Computed values

[transition-state theory on rev-vdW-DF2//r²SCAN+rVV10] amorphous MoO3 with 4.1 OH per nm² (a model of molybdenum's native oxide), reaction O-H* + MoCl5 → O-MoCl4* + HCl at a full inhibitor layer of (dimethylamino)trimethylsilane (bound by SiMe3(NMe2) + H* → SiC3H9* + C2H7N; 2.7 per nm²), 1.46 nm² cell, gas at 10 Pa (remark: not checked against measurements; a surface atom is drawn up, over an unknown barrier; from a constrained structure, not a true saddle; may be too low, as electrons probably enter the slab's coarsely sampled conduction band; one patch of a glass that a learned potential made; the true top may be higher; with estimated vibrations): activation energy for reaction out of the adsorbed state from the Arrhenius equation at 400 °C = 0.38 eV, log10 of the forward rate constant from the adsorbed state (s⁻¹) at 400 °C = 10.3, log10 of the reaction probability at 400 °C = -3.7
[transition-state theory on HSE06-D3(BJ)//r²SCAN+rVV10] model native oxide of Cu: Cu2O(100), bridging OH coverage 5.6 per nm², reaction O-H* + Ru(EtCp)2 → O-Ru(EtCp)* + EtCpH (Ru(EtCp)2 = bis(ethylcyclopentadienyl)ruthenium), 1.43 nm² cell, gas at 10 Pa (remark: r2SCAN+rVV10 missed its lab check on sticking probabilities): log10 of the forward rate constant from the adsorbed state (s⁻¹) at 250 °C = -10.4
[transition-state theory on HSE06-D3(BJ)//r²SCAN+rVV10] hydroxylated (0001) surface of hexagonal La2O3 with 10.0 OH groups per nm², reaction O-H* + HfCl4 → O-HfCl3* + HCl, 1.20 nm² cell, gas at 10 Pa (remark: not checked against measurements; other bonds change too; the slab has a lower form; the surface has many forms, and lower ones may exist): log10 of the desorption rate constant of the gaseous product in s⁻¹ at 250 °C = 10.5
[HSE06-D3(BJ)//r²SCAN+rVV10] amorphous SiO2 with 4.1 OH per nm², RuO4 adsorbed on a full inhibitor layer of (dimethylamino)dimethyl(octyl)silane (bound by SiMe2(nOct)(NMe2) + H* → SiC10H23* + C2H7N; 2.8 per nm²), 1.45 nm² cell (remark: not checked against measurements; one patch of a glass that a learned potential made; the slab has a lower form): adsorption energy for molecular (undissociated) adsorption, negative if favorable = -0.63 eV
[transition-state theory on rev-vdW-DF2//r²SCAN+rVV10] amorphous HfO2 with 6.7 OH/nm², reaction HfCl4 → HfCl3* + Cl* at a full inhibitor layer of pinacolborane (bound by HBpin + H* → BC6H12O2* + H2; 3.3 per nm²), less one molecule per cell,, 1.19 nm² cell, gas at 10 Pa (remark: not checked against measurements; from a constrained structure, not a true saddle; one patch of a glass that a learned potential made; the top may be a constrained point on the way into the layer; with estimated vibrations): log10 of the forward rate constant from the adsorbed state (s⁻¹) at 250 °C = 10.6
[r²SCAN+rVV10] β-Si3N4(0001) with 6.0 OH and 6.0 NH per nm², reaction O-H* + Mo(PhEt)2 → O-Mo(PhEt)(PhEt·H)* (Mo(PhEt)2 = bis(ethylbenzene)molybdenum), 1.50 nm² cell (remark: the slab has a lower form): dTS(H–C) of the bond formed in the reaction = 1.14 Å, dTS(Mo–O) of the bond formed in the reaction = 3.09 Å, dTS(O–H) of the bond cleaved in the reaction = 1.96 Å, lower bound on ν_imag of the transition state = 250 cm^-1, ZPE correction to the transition-state energy, relative to the separated reactants = 0.02 eV
[transition-state theory on rev-vdW-DF2//r²SCAN+rVV10] Cu(111) (clean surface), reaction Ir(MeCp)(chd) → Ir(MeCp)* + chd* (Ir(MeCp)(chd) = (1,3-cyclohexadiene)(methylcyclopentadienyl)iridium), 0.88 nm² cell, gas at 10 Pa (remark: this method missed its lab check on sticking probabilities; a by-product's leaving isn't counted; the product can fall back, so it assumes a further step that takes 1 s; with estimated vibrations): log10 of the net rate per site in s⁻¹ at 150 °C, ignoring competing reactions = -4.6, log10 of the net rate per site in s⁻¹ at 250 °C, ignoring competing reactions = -4.9, log10 of the net rate per site in s⁻¹ at 350 °C, ignoring competing reactions = -6.0, log10 of the net rate per site in s⁻¹ at 450 °C, ignoring competing reactions = -6.7
[HSE06-D3(BJ)//r²SCAN+rVV10] wurtzite CoO(0001) with 5.7 bridging OH per nm² (a model of cobalt's native oxide), reaction Ru(cymene)(chd) → C16H21Ru* + H* (by C-H scission, and then H2O leaves to the gas, taking the surface's OH with it; Ru(cymene)(chd) = (1,3-cyclohexadiene)(p-cymene)ruthenium), 1.40 nm² cell (remark: not checked against measurements): final-state energy with products adsorbed, relative to reactants at infinite separation = -0.54 eV, ΔE_rxn (separated reactants → separated products) = 0.67 eV, energy required to desorb the gaseous product = 1.21 eV
[ωB97M-V//r²SCAN+rVV10] AlN(0001), with NH2 on three in four of the top Al atoms and NH3 on the rest, carrying the product of N-H* + MoO2Br2 → N-MoO2Br* + HBr, reaction MoO2Br* + H2 → MoHOBr(OH)*, 1.00 nm² cell (remark: not checked against measurements; the polar slab has an unscreened field; the precursor's own reaction is doubtful; the reference surface relaxed to a lower form): apparent activation energy relative to the separated reactants = 1.54 eV, final-state energy with products adsorbed, relative to reactants at infinite separation = 0.52 eV
[optB88-vdW//r²SCAN+rVV10] clean (100)-oriented TiN surface, reaction NiCp2 → C10H9Ni* + H* (by C-H scission, with the H going to the surface's N; NiCp2 = bis(cyclopentadienyl)nickel), 1.16 nm² cell (remark: r2SCAN+rVV10 missed its lab check on barriers; a higher saddle may lie on the way; a lower path may exist; the adsorbed molecule has a nearly broken bond): activation energy from the adsorbed state = 1.57 eV
[optB88-vdW//r²SCAN+rVV10] Ru(10-10) (clean surface), HfCl4 adsorbed on a full inhibitor layer of aniline (bound by aniline → C6H6N* + ½ H2; 3.3 per nm²), 0.92 nm² cell (remark: not checked against measurements; its electronic state is in doubt; r2SCAN+rVV10's magnetism here may be an artefact): adsorption energy for molecular (undissociated) adsorption, negative if favorable = -0.87 eV
[transition-state theory on optB88-vdW//r²SCAN+rVV10] 4H-SiC(0001), with one OH on each top Si atom, reaction O-H* + Hf(OtBu)4 → O-Hf(OtBu)3* + tBuOH (Hf(OtBu)4 = tetrakis(tert-butoxo)hafnium), 1.80 nm² cell, gas at 10 Pa (remark: r2SCAN+rVV10 missed its lab check on sticking probabilities; on the hexagonally stacked one of this polytype's two terraces): activation energy for reaction out of the adsorbed state from the Arrhenius equation at 250 °C = 0.39 eV, log10 of the forward rate constant from the adsorbed state (s⁻¹) at 250 °C = 4.6, log10 of the rate constant of the reverse reaction in s⁻¹ at 250 °C = 4.2, log10 of the reaction probability at 250 °C = -5.2
[rev-vdW-DF2//r²SCAN+rVV10] Si(100)-(2×1), with one Cl on each dimer atom, reaction Mo(PhEt)2 → Mo(PhEt)* + PhEt (Mo(PhEt)2 = bis(ethylbenzene)molybdenum), 1.18 nm² cell (remark: r2SCAN+rVV10 missed its lab check on barriers; a lower path may exist; an electron probably moves on adsorption; from a constrained structure, not a true saddle; its electronic state is in doubt): activation energy from the adsorbed state = 2.20 eV
[transition-state theory on r²SCAN+rVV10 (no better than guessing on published processes)] Ru(0001) (clean) vs. a-Ta2O5 (4.7 OH nm⁻²), initial uptake of tris(acetylacetonato)ruthenium with no inhibitor, precursor at 10 Pa (remark: this method missed its lab check on sticking probabilities; first steps on ideal surfaces, not a film's selectivity; one patch of a glass that a learned potential made; the slab has a lower form; this approach missed its lab check on selectivity; uptake on Ru(0001) may be too high): log10 of the uptake rate ratio of Ru(0001) to Ta2O5 at 150 °C = 0.0, log10 of the uptake rate ratio of Ru(0001) to Ta2O5 at 250 °C = 6.9, log10 of the uptake rate ratio of Ru(0001) to Ta2O5 at 350 °C = 7.1
[transition-state theory on optB88-vdW//r²SCAN+rVV10] W(110) (clean surface), reaction HfCp2Cl2 → Hf(C5H5)2Cl* + Cl* (HfCp2Cl2 = dichlorobis(cyclopentadienyl)hafnium) at a full inhibitor layer of butanethiol (bound by BuSH → C4H9S* + ½ H2; 6.1 per nm²), 1.48 nm² cell, gas at 10 Pa (remark: not checked against measurements; a structure isn't fully relaxed; a surface atom is drawn up, over an unknown barrier; from a constrained structure, not a true saddle; its electronic state is in doubt; with estimated vibrations): log10 of the forward rate constant from the adsorbed state (s⁻¹) at 250 °C = -59.6
[optB88-vdW//r²SCAN+rVV10] bare W2N(001) (tetragonal, β-Mo2N-type), reaction Ru(EtCp)2 → C14H17Ru* + H* (by C-H scission, on the surface's metal atoms; Ru(EtCp)2 = bis(ethylcyclopentadienyl)ruthenium), 1.46 nm² cell (remark: r2SCAN+rVV10 missed its lab check on barriers; crowded by its periodic images; its electronic state is in doubt; the slab has a lower form): apparent activation energy relative to the separated reactants = -3.41 eV